The band of the Si-O stretch of OH bonded to Si (mixed with the motion of the slab's own bonds; one mode per cell) at the reacting site before the step O-HfCl3* + MeOH → O-HfCl2(OMe)* + HCl (earlier: HfCl4 binds at O-H and loses Cl as HCl) on α-cristobalite SiO2(101) surface with 4.9 single silanol groups per nm² (simulation cell of 1.6 nm²) was studied in PBEsol (remark: such values missed their lab check in r2SCAN+rVV10), where its harmonic frequency ω equals 953 cm-1.